According to r2SCAN+rVV10, Cs4Se14Zr3 [C2/c] has a computed electronic band gap of 1.74 eV. According to r2SCAN+rVV10, BrOSc [Cmcm] has a magnetic moment per atom of 0.00 μB/atom. According to r2SCAN+rVV10, covellite CuS [P63/mmc] has a maximum directional plasma frequency ωp,max of 4.12 eV and a largest minus smallest principal plasma frequency of 2.61 eV. At the linear response in r2SCAN level, BaBi8La7 [Fm-3m] shows an e-ph coupling parameter λ from the r²SCAN meta-GGA of 0.16. At the r2SCAN level, AsLiTe2 [Cc] shows a computed smallest valence-to-conduction band separation at the same k-point of 0.70 eV. According to r2SCAN, NbSbSi [P4/nmm] has a calculated density of 7.35 g/cm3, an energy relative to the most stable decomposition products of -28 meV per atom, a cohesion energy of 5.01 eV atom⁻¹ and a N(EF) of 0.16 per eV per atom. At the r2SCAN level, C6PdSiSr2 [P-6m2] shows a width of the spectral range with hyperbolic behavior of 0.62 eV, a CIELAB chroma C*ab of 22, a color coordinate L* of 80, a CIE a* of -1, a CIELAB yellow-blue coordinate b* of 22 and a minimum plasma energy over polarizations of 0.88 eV. According to r2SCAN, AlB2-type Si2Yb has a calculated density of 6.95 g/cm3, an energy relative to the most stable decomposition products of 28 meV per atom and a cohesion energy of 4.32 eV atom⁻¹. Measurements on it find a density of 7.54 g/cm³ (hexagonal). At the a thermal average over PBEsol's bands (fitted to HSE06's, with spin-orbit coupling) level, LiRhSSe [P3m1] (carriers: holes) shows a hole conductivity effective mass (HSE06 bands) of 0.706 m_e. According to r2SCAN, PbZr(PO4)2 [I-4m2] has a bulk elastic modulus of 143 GPa. At the anisotropic Eliashberg theory in PBEsol level, BaPdSn3 [I4mm] shows a critical temperature within the anisotropic Migdal–Eliashberg formalism of 0.0 K. According to r2SCAN, TmRh2P2 [P-3m1] has an average volume per atom of 16.7 Å3/atom.